First-principles data

When an I_Te center in Hf2S2SeTe [P3m1] (1/4 substitution) is calculated with rev-vdW-DF2, the density of electronic states g(E) within roughly 0.4 eV on either side of the Fermi level is 0.297 states/eV per atom.

When Mo6PtAl [Pm-3] is calculated with GGA-PBE, the density of electronic states g(E) within roughly 0.4 eV on either side of the Fermi level is 0.688 states/eV per atom.

We ran GGA-PBEsol on D03 Cu3Al and found that its density of electronic states g(E) within roughly 0.4 eV on either side of the Fermi level is 0.279 states/eV per atom.

We ran rev-vdW-DF2 on Si4C3Ge [Amm2] and found that its density of electronic states g(E) within roughly 0.4 eV on either side of the Fermi level is 0.105 states/eV per atom.

When a N_C center (next to 2 Hf and 4 Ta) in HfTaC2 [P4/mmm] (x_N = 6.25%) is calculated with GGA-PBEsol, the density of electronic states g(E) within roughly 0.4 eV on either side of the Fermi level is 0.244 states/eV per atom.

When ZrMo2N3 [Cmc21] is calculated with rSCAN, the density of electronic states g(E) within roughly 0.4 eV on either side of the Fermi level is 0.287 states/eV per atom.

When Pt2Si [I4/mmm] is calculated with revTPSS, the density of electronic states g(E) within roughly 0.4 eV on either side of the Fermi level is 0.265 states/eV per atom.

We ran LDA on a Ti_Cr center in cubic Laves phase NbCr2 (1/16 substitution) and found that its density of electronic states g(E) within roughly 0.4 eV on either side of the Fermi level is 0.968 states/eV per atom.